HfSn2O6 in I4/mmm; MACE-MPA-0 (machine-learned potential); formation energy -2.27 eV atom⁻¹
Ni2PI in P3m1; DFT (PBEsol); formation energy -0.08 eV atom⁻¹
Ga2Cu in P-3m1, no. 164; RPBE (remark: doubtful: it includes the strain energy of another functional's geometry); formation energy -0.01 eV atom⁻¹
Li2CoSn2 in I41/amd, no. 141; DFT (PBE); formation energy -0.22 eV atom⁻¹
HfTlAlAs2 in P-4m2; DFT (PBE); formation energy -0.19 eV atom⁻¹
SbVAs2Cl2 in P-6m2, no. 187; PBE+D3(BJ); formation energy -0.24 eV atom⁻¹
CaZnGe2O6 in P4/mmm, no. 123; MACE-MPA-0 (machine-learned potential); formation energy -1.76 eV atom⁻¹
NiCuAl in I4mm, no. 107; PET-OMat-S (machine-learned potential); formation energy -0.35 eV atom⁻¹
InBSb2 in R3m; SCAN (remark: doubtful: it includes the strain energy of another functional's geometry); formation energy 0.40 eV atom⁻¹
CdSiCS in P3m1; BLYP (remark: doubtful: it includes the strain energy of another functional's geometry); formation energy 0.52 eV atom⁻¹
NiV2O6 in C2/m, no. 12; DFT (PBEsol); formation energy -2.00 eV atom⁻¹
α-Ga4GeO8 in C2/m; LAK (remark: doubtful: it includes the strain energy of another functional's geometry); formation energy -2.13 eV atom⁻¹